DFT results

BaB4S7 (space group Pmn21); r2SCAN meta-GGA; C11: 121 GPa; C12: 44.9 GPa; C13: 32.1 GPa; C22: 152 GPa; C23: 21.7 GPa; C33: 159 GPa
MnGeN$_2$ (space group Pna2$_1$); r²SCAN and HSE06; C44: 70.9 GPa; C55: 63.7 GPa; C66: 76.9 GPa
ordered Sn$_{0.5}$Ge$_{0.5}$S (space group Pmn2$_1$); r²SCAN+rVV10 and r²SCAN; C44: 25.1 GPa; C55: 38.6 GPa; C66: 26.7 GPa
K6CoSe4 (space group P63mc); r²SCAN+rVV10 and HSE06; C11: 41.8 GPa; C12: 16.8 GPa; C13: 16.7 GPa; C33: 28.5 GPa; C44: 12.3 GPa
LiClO$_4$·3H$_2$O (space group P6$_3$mc); r²SCAN+rVV10 and r²SCAN; C11: 59.7 GPa; C12: 24.5 GPa; C13: 12.2 GPa; C33: 34.8 GPa; C44: 11.5 GPa
AlCd$_2$AgO$_4$ (space group I$\bar{4}$2m); r2SCAN meta-GGA; C11: 147 GPa; C12: 119 GPa; C13: 105 GPa; C33: 109 GPa; C44: 29.2 GPa; C66: 34.5 GPa
TbKP$_4$O$_{12}$ (space group P2$_1$); r2SCAN meta-GGA; C11: 106 GPa; C12: 20.5 GPa; C13: 38.4 GPa; C22: 102 GPa; C23: 34.5 GPa; C33: 116 GPa
NiCO4 (space group P21); r²SCAN+U and HSE06; C46: -1.3 GPa
HfP$_2$Se$_6$ (space group R3); r²SCAN+rVV10 and r²SCAN; C15: 2.6 GPa
Ca$_3$Sr$_3$As$_4$P$_2$ (space group P$\bar{6}$2m); r²SCAN+rVV10 and r²SCAN; C11: 87.9 GPa; C12: 33.7 GPa; C13: 27.5 GPa; C33: 96.1 GPa; C44: 31.5 GPa
La2Bi4O9 (space group C2); r2SCAN meta-GGA; C46: 5.8 GPa
TlBe2(BO3)F2 (space group R32); r2SCAN meta-GGA; C11: 229 GPa; C12: 67.6 GPa; C13: 27.0 GPa; C33: 38.4 GPa; C44: 19.5 GPa; C14: 8.6 GPa